Simulation summary

crystal, symmetry, case, functional, result
Mg3Al14O24, Cm, (20-1) surface, r²SCAN, surface energy 1.69 J/m²
α-WB, I4_1/amd, dilute solid solution of iridium, r²SCAN, heat of solution of Ir 1.18 eV; heat of solution of Ir at saturation 1.59 eV; change of volume by one atom of Ir 0.3 Å³
Ru2Sn, Pnma, -, r2SCANh, calculated band gap 0.00 eV
Hg2TeI3, P2_1/c, -, r2SCAN+D4, formation energy -0.31 eV per atom